DFT results

1. Al2GeSe (110) surface in I-42d, 8.1 Å film: HSE06 hybrid DFT calculated Eg^dir 1.517 eV
2. calcium zinc phosphide CaZnP in C2/m: HSEsol calculated Eg^dir 1.198 eV
3. K2ZrF6 (potassium hexafluorozirconate) in C2/c: HSE06 hybrid DFT calculated Eg^dir 8.121 eV
4. PbB2Se4 (100) surface in I422, 11.1 Å film: HISS+SOC calculated Eg^dir 1.986 eV